| Compound | Symmetry | Case | Theory | Mean binding energy of copper atoms in the host's interstices [eV] | Volume increase of the Cu-filled structure relative to the unfilled host [%] | Calculated band gap after filling with copper [eV] |
|---|---|---|---|---|---|---|
| LiSc2Ti2N5 | P41 | element: Cu | hybrid DFT (HSE06) | -3.37 | 10.7 | 0.00 |